First-principles data

AgScTe2 [P-3m1] / BEEF-vdW / formation energy from the elements -0.78 eV atom⁻¹
COTi2 [I4_1/amd] / DFT (PBEsol) (remark: without LO-TO splitting) / highest phonon wavenumber at q = 0 (without LO–TO splitting) 691 cm-1
Al2GeO8Sc2 [C2/m] / DFT (PBEsol) / calculated electronic band gap 3.54 eV
Ca3Tl3SeS2Cl3 [Cm], +2% uniaxial strain along [100] / hybrid DFT (HSE06) / calculated smallest direct gap 3.534 eV
Au2BaGaGe [I-4m2], (110) biaxial strain, ε = -1.5% / r2SCAN+SOC / DOS within ~0.2 eV of E_F 0.427 states/eV per atom / E(ε) − E(0) 2.258 meV per atom / ⟨σ_∥⟩ (tension positive) -1.049 GPa
AlBiGaSb [Cc] / hybrid DFT (HSE06) (remark: doubtful: it includes the strain energy of another functional's geometry) / formation energy referenced to the I-42d phases of GaAlBi2 and GaAlSb2 5.212 meV per atom
Cd4S6SeZn3 [R3m], under 1 GPa pressure / hybrid DFT (HSE06) / cell volume per atom 23.1 Å^3/atom
Cu2InRh3 [P4/mmm] / MS-PBEl (remark: doubtful: it includes the strain energy of another functional's geometry) / formation energy from the elements -0.03 eV atom⁻¹